DFT results

formula; symmetry; system; method; remark; result
IrO2; P42/mnm; Ar trapped at a vacancy of Ir, Ar next to 6 O; r2SCAN+rVV10 on rescaled r2SCAN geometries; not checked against measurements; "binding energy of interstitial Ar to the vacancy (positive if they attract, without zero-point energy) 4.42 eV; binding energy of interstitial Ar to the vacancy (positive if they attract, with zero-point energy from r2SCAN) 4.44 eV"
CoSi₂; No. 225; one Ar atom captured by the Co monovacancy, Ar next to 8 Si; DFT-r2SCAN; not checked against measurements; "binding energy of interstitial Ar to the vacancy (positive if they attract, without zero-point energy) 1.68 eV; binding energy of interstitial Ar to the vacancy (positive if they attract, with zero-point energy) 1.68 eV"
AlRh; No. 221; one Ar atom captured by the Rh monovacancy, Ar next to 8 Al and 6 Rh; PBEsol on rescaled r2SCAN geometries; "not checked against measurements; the small cell strains the interstitial, raising its energy"; "binding energy of interstitial Ar to the vacancy (positive if they attract, without zero-point energy) 6.15 eV; binding energy of interstitial Ar to the vacancy (positive if they attract, with zero-point energy from r2SCAN) 6.16 eV"
Al₃Ni₂; No. 164; one Ar atom captured by the Ni monovacancy, Ar next to 6 Al and 1 Ni, host Al displaced off the lattice sites; DFT-r2SCAN; not checked against measurements; "binding energy of interstitial Ar to the vacancy (positive if they attract, without zero-point energy) 1.47 eV; binding energy of interstitial Ar to the vacancy (positive if they attract, with zero-point energy) 1.48 eV"
WN; No. 221; one Ar atom captured by the W monovacancy, Ar next to 3 W and 7 N, host N displaced off the lattice sites; r2SCAN+rVV10 on rescaled r2SCAN geometries; "not checked against measurements; the lowest interstitial has a host atom off its site, which may take a high barrier to reach; in the undisturbed crystal it would dissolve less, bind to vacancies much more strongly and perhaps move faster; the small cell strains the interstitial, raising its energy"; "binding energy of interstitial Ar to the vacancy (positive if they attract, without zero-point energy) 5.85 eV; binding energy of interstitial Ar to the vacancy (positive if they attract, with zero-point energy from r2SCAN) 5.85 eV"